Calculated properties

Formula; System; Functional; Remark; Result
Si(100) 2×1 with both atoms of every dimer bearing one F; etch step (*Si)2(*SiF)Si• + CH3F(g) → (*Si)2(*SiF)SiF + CH3(g) (the dangling bond taking F from CH3F), surface area of 1.18 nm² per cell; r²SCAN+rVV10; -; "ΔZPE_ads (before reaction) 0.04 eV; ZPE correction to the reaction energy (separated reactants → separated products) -0.18 eV"
α-cristobalite SiO2(101) with 4.9 single silanols per nm²; "etch step (*O)3Ti(OH) + HF(g) → (*O)3TiF + H2O(g) (HF replacing OH; Ti in place of the reacting Si atom), 1.63 nm² cell"; r²SCAN+rVV10; a lower adsorbed state, with the proton already passed, may exist; zero-point vibrational energy (ZPVE) correction to the pre-reaction adsorption energy 0.09 eV